DFT-HSE06 gives As on Si's site next to interstitial H in α-quartz SiO2 (P3221) (charge -1, spin 1/2, about C1 symmetry, nucleus: O with 1 H at 0.97 Å and 1 Si at 1.60 Å, 3.01 Å from the atom with the most spin) (remark: this charge is never the stable one) an a_iso(¹⁷O) of -5.42 MHz, a uniaxial hyperfine constant b of the oxygen-17 nucleus (A∥ = a + 2b) of -2.06 MHz, a ¹⁷O quadrupole coupling constant of -7.29 MHz, an EFG asymmetry parameter η of 0.45, a net spin within the atom's Voronoi cell of 0.017 electrons and a s-orbital spin population in the atom's PAW sphere of 0.001 electrons.
DFT-HSE06 predicts that Al on Hf's site next to interstitial H in monoclinic HfO2 (P21/c) (charge -1, spin 1/2, about C1 symmetry, nucleus: O with 4 Hf at 2.13 to 2.24 Å, 3.87 Å from the atom with the most spin) (remark: this charge is never the stable one) has an a_iso(¹⁷O) of -2.08 MHz, a uniaxial hyperfine constant b of the oxygen-17 nucleus (A∥ = a + 2b) of -3.66 MHz, a ¹⁷O quadrupole coupling constant of -0.90 MHz, an EFG asymmetry parameter η of 0.05, a net spin within the atom's Voronoi cell of 0.046 electrons and a spin-up minus spin-down p occupation in the atom's PAW sphere of 0.011 electrons.